formula, symmetry, case, method, energy of cleavage [J/m2]
Hf1 Pt4 S4 Se6, "Cm, #8", "atomically thin sheet, 1L", r²SCAN+D3(BJ), 0.38
BiSeBr, P3m1, "sheet, 4 layers", HSE06+D3, 0.20
Cr1 S6 V2, "C2/m, #12", "atomically thin sheet, 2-layer", rVV10, 0.47
Ge1 Se1 Te1, "Pmm2, #25", "atomically thin sheet, 3-layer", LDA, 0.36
RhPoAt, C2/m, "sheet, 3 layers", r²SCAN+D3(BJ), 0.39
Te5 V1, "Cmcm, #63", "atomically thin sheet, 2-layer", r²SCAN+D3(BJ), 0.32
titanium dichloride (TiCl2), "Fmm2, #42", "atomically thin sheet, 1L", MACE-MPA-0+D3(BJ) (machine-learned potential), 0.42
zirconium trisulfide (ZrS3), "P2_1/m, #11", "atomically thin sheet, 2-layer", r²SCAN+D3(BJ), 0.38